DFT results

| crystal | space group | method | result |
|---|---|---|---|
| La2Ir4Ga3Al | P-4m2 | DFT (r2SCAN) | reflectance (450 nm) 56 %; reflectance (550 nm) 53 %; reflectance (633 nm) 54 %; reflectance (650 nm) 54 % |
| Mg4Pt2In5 | P2/m | DFT (r2SCAN) | colour CIELAB (L*) 92; colour CIELAB (a*) -1; colour CIELAB (b*) 3; colour CIELAB (C*) 3 |
| CaSe2 | I4/mcm | DFT (r2SCAN) | bulk modulus 51 GPa |
| Cs5Ce2F12 | C2/m | r2SCAN+U | mean Bader charge (Cs) 0.92 e; mean Bader charge (Ce) 2.55 e; mean Bader charge (F) -0.81 e |
| LiBaLaS3 | Pnma | r2SCAN+SOC | valence spin splitting 0.00 meV; valence spin splitting coefficient α 0.00 eV Å; conduction spin splitting 0.00 meV; conduction spin splitting coefficient α 0.00 eV Å |
| KAgSe | P63/mmc | r2SCAN+rVV10 shifted to the HSE06 gap | refractive index at long wavelengths 2.48; electronic permittivity 6.13; refractive index at 589 nm 2.57; birefringence at long wavelengths 0.602; birefringence at 589 nm 0.612; onset of direct absorption at 1 per μm 1.14 eV |
| RbMnNpBr6 | P-31c | hybrid DFT (HSE06) | computed band gap 3.8 eV |
| Ra2AsBr | R-3m | r2SCAN+rVV10 | electron density of states mass 1.1 m_e; effective density of conduction states at 300 K 3e+19 per cm³; distance to the next conduction band 1.57 eV; hole mass 5.5 m_e; hole density of states mass 11 m_e; effective density of valence states at 300 K 9.4e+20 per cm³ |